Computed values

Crystal & Space group & Method & Optical absorption edge at 1 μm⁻¹ (direct transitions only) [eV] & Calculated energy difference ΔE (absorption onset minus band gap) [eV] & Optical absorption edge at 10 μm⁻¹ (direct transitions only) [eV] & Optical absorption coefficient for vertical transitions at a wavelength of 589 nm [per μm] & Theoretical maximum power conversion efficiency of a 0.5 μm thick solar cell from direct absorption [%] \\
\hline
Fe₂O₄Si & Pnma, No. 62 & r2SCAN+U shifted to the HSE06 gap & 3.78 & 0.66 & 5.43 & 0.00 & 0.4 \\